rev-vdW-DF2//r2SCAN+rVV10 run on a-HfO2 with an OH site density of 6.7 sites/nm², reaction MoCl5 → MoCl4* + Cl* at a full inhibitor layer of bis(dimethylamino)dimethylsilane (bound by SiMe2(NMe2)2 + H* → SiC4H12N* + C2H7N; 1.7 per nm²), 1.19 nm² cell (remark: not checked against measurements; a surface atom is drawn up, over an unknown barrier; one patch of a glass that a learned potential made) finished: reaction energy with the products still adsorbed, referenced to the separated reactants = -1.79 eV
rev-vdW-DF2 run on reaction Ti(C6H6)* → Ti(cyclo[CCHCHCHCHCH])* + H* on Si-terminated C49-TiSi2(021) (axes a < c < b) (remark: this method puts whole depositions too far uphill) finished: reaction energy at infinite separation of the adsorbed species = 0.39 eV
r2SCAN+rVV10//rev-vdW-DF2 run on elementary step NH2* + O* → NH* + OH* on Pt(111) (remark: not checked against measurements) finished: reaction energy at infinite separation of the adsorbed species = -0.08 eV
HSE06-D3(BJ)//r2SCAN+rVV10 run on AlN(0001) fully covered by NH2 and NH3 in a 3:1 ratio, one per top Al site, reaction N-H* + MoCl5 → N-MoCl4* + HCl, 1.00 nm² cell (remark: not checked against measurements; other bonds change too; the polar slab has an unscreened field) finished: reaction energy with the products still adsorbed, referenced to the separated reactants = -2.67 eV, reaction energy from the separated reactants to the separated products = -2.24 eV, reaction energy for desorption of the gaseous product = 0.43 eV
HSE06-D3(BJ)//r2SCAN+rVV10 with a ωB97M-V cluster correction run on Si(100)-(2×1), with one H on each dimer atom, etch step (*Si)SiH3 + *Si-H → *Si-*Si + SiH4(g), where the two that stay were already bonded before the step (SiH4 leaving, with a neighbour's H; once the site has reacted with 2 H2), 1.18 nm² cell (remark: r2SCAN+rVV10 missed its lab check on desorption) finished: energy change of reaction through to fully separated products = 1.90 eV
rev-vdW-DF2//r2SCAN+rVV10 run on clean Cu(111) surface, reaction Ru(EtCp)2 → C14H17Ru* + H* (by C-H scission; Ru(EtCp)2 = bis(ethylcyclopentadienyl)ruthenium) at a full inhibitor layer of ethanol (bound by EtOH → C2H5O* + ½ H2; 4.7 per nm²), 1.48 nm² cell (remark: not checked against measurements; the inhibitors move aside, over an unknown barrier) finished: reaction energy with the products still adsorbed, referenced to the separated reactants = 0.60 eV
r2SCAN+rVV10 run on amorphous SiBCN network in which 8% of the atoms are hydrogen (simulation cell Si28B24N54C8H10), reaction B-C + NH3 → B-NH2 + H-C of one molecule with one B-C bond, lowest found in a search over such bonds (remark: this method missed its lab check on reaction energies; the glass is a bond-switching model; this glass's gap and easiest reactions may be those of defects) finished: energy change on reaction, starting from the free gas and the gas-free glass (negative when favoured) = -2.08 eV
optB88-vdW//rev-vdW-DF2 run on H-transfer step from adsorbed CH2NH to the Mo(110) surface, CH2NH* → CHNH* + H* (remark: not checked against measurements) finished: reaction energy at infinite separation of the adsorbed species = -0.60 eV
RPBE//rev-vdW-DF2 run on reaction H2O* + O* → 2 OH* on Si-terminated tetragonal WSi2(112) (remark: not checked against measurements; the surface itself rearranges) finished: reaction energy at infinite separation of the adsorbed species = -1.60 eV
r2SCAN+rVV10 run on a-SiN:H ([H] = 20 at.%, cell composition Si44N62H26), reaction Si-H + H2 → Si-H + H2 of one molecule with one Si-H bond, at one 1.48 Å bond picked for a low transition state, with the attacked Si bonded to 1 H and 3 N, and the leaving H to 1 Si (remark: this method missed its lab check on reaction energies; the glass is a bond-switching model; an exchange, so it measures only a rearrangement of the glass) finished: reaction energy (relative to the gas-phase molecule and pristine glass, by-product in the gas phase, negative if exothermic) = 0.00 eV
HSE06-D3(BJ)//r2SCAN+rVV10 run on (2×1) Si0.5Ge0.5(100) with one hydrogen atom chemisorbed on each atom of the surface dimers, etch step (*Si)SiF3 + HF(g) + H2O(g) → *SiH + H2O(g) + SiF4(g) (HF breaking the last Si-Si back bond, with H2O as the proton's relay; once the site has reacted with 2 HF), at the Si that starts bonded to F at 1.58, F at 1.59, F at 1.59 and Si at 2.33 Å, whose 2.33 Å bond breaks, 1.22 nm² cell (remark: not checked against measurements; may include the relief of strain in an etched pit; one random arrangement of the alloy) finished: reaction energy from separated reactants to separated products = -1.21 eV, energy change on forming the adsorbed products from the separated reactants = -1.83 eV, total desorption energy of the two gaseous products = 0.62 eV
rev-vdW-DF2 run on N-transfer step from adsorbed NHN to the Ir(111) surface, NHN* → NH* + N* (remark: not checked against measurements) finished: reaction energy at infinite separation of the adsorbed species = -1.25 eV
ωB97M-V//r2SCAN+rVV10 run on a-SiO2 with an OH site density of 4.1 sites/nm², reaction Ru(chd)(CO)3 → Ru(chd)(CO)2* + CO (Ru(chd)(CO)3 = tricarbonyl(1,3-cyclohexadiene)ruthenium) at a full inhibitor layer of (dimethylamino)trimethylsilane (bound by SiMe3(NMe2) + H* → SiC3H9* + C2H7N; 2.8 per nm²), 1.45 nm² cell (remark: not checked against measurements; a product has no bond to the surface, and might desorb; one patch of a glass that a learned potential made; the slab has a lower form) finished: reaction energy from the separated reactants to the separated products = 1.04 eV
rev-vdW-DF2 run on the reaction SiBr2Cl* → SiBr2* + Cl* on Si-terminated hexagonal MoSi2(10-11) (remark: not checked against measurements; the surface itself rearranges) finished: reaction energy at infinite separation of the adsorbed species = -0.85 eV
RPBE//rev-vdW-DF2 run on reaction Ru(PhEt)* + O* → Ru* + cyclo[C(CH2CH3)CH(O)CHCHCHCH]* on Ru(10-15), PhEt: ethylbenzene (remark: this method puts whole depositions too far uphill) finished: reaction energy at infinite separation of the adsorbed species = 1.86 eV
r2SCAN+rVV10 run on clean Co(0001) surface, reaction AlMe2(OiPr) → C5H12AlO* + H* (by C-H scission; AlMe2(OiPr) = isopropoxodimethylaluminium), 0.84 nm² cell (remark: not checked against measurements) finished: ΔE_rxn (separated reactants → adsorbed products, surface annealed) = -2.65 eV
r2SCAN+rVV10//rev-vdW-DF2 run on reaction Sc(N(CH3)2)2* → Sc(CH3NCH2)(N(CH3)2)* + H* on Al/Sc-terminated Al3Sc(111) (remark: this method puts whole depositions too far uphill) finished: reaction energy at infinite separation of the adsorbed species = -0.05 eV
PBE0-D3(BJ) on r2SCAN+rVV10 geometries run on a-SiCN:H with 39 at.% H (modeled as Si36N22C28H54), reaction Si-C + H2S → Si-SH + H-C of one molecule with one Si-C bond, lowest found in a search over such bonds (remark: the same calculation in r2SCAN+rVV10 missed its lab check on reaction energies; the glass is a bond-switching model) finished: energy change on reaction, starting from the free gas and the gas-free glass (negative when favoured) = -1.75 eV
rev-vdW-DF2 run on the reaction CH3CHCH2N(CH3)CH3* → CH3CHCHN(CH3)CH3* + H* on Al-terminated θ-CuAl2(001) (remark: not checked against measurements) finished: reaction energy at infinite separation of the adsorbed species = 0.43 eV
r2SCAN+rVV10//rev-vdW-DF2 run on the reaction Ni(EtCp)2* → Ni(EtCp)* + (EtCp)* on Ni/Si-terminated NiSi(111) (remark: this method puts whole depositions too far uphill) finished: reaction energy at infinite separation of the adsorbed species = -3.13 eV
r2SCAN+rVV10//rev-vdW-DF2 run on the reaction TiHI3* → TiI3* + H* on Al-terminated Al3Ti(110) (remark: this method puts whole depositions too far uphill) finished: reaction energy at infinite separation of the adsorbed species = 0.19 eV
rev-vdW-DF2 run on the reaction AlCl2* → AlCl* + Cl* on Rh(111) (remark: this method puts whole depositions too far uphill) finished: reaction energy at infinite separation of the adsorbed species = -0.22 eV
optB88-vdW//rev-vdW-DF2 run on the reaction CH2NH2* → CH2* + NH2* on Ru/Si-terminated CsCl-type RuSi(110) (remark: not checked against measurements) finished: reaction energy at infinite separation of the adsorbed species = 0.30 eV
ωB97M-V//r2SCAN+rVV10 run on β-Si3N4(0001) slab with coverages of 6.0 nm⁻² for Si-H and 6.0 nm⁻² for NH, reaction N-H* + HfCl4 → N-HfCl3* + HCl, 1.50 nm² cell (remark: not checked against measurements) finished: reaction energy from the separated reactants to the separated products = 0.16 eV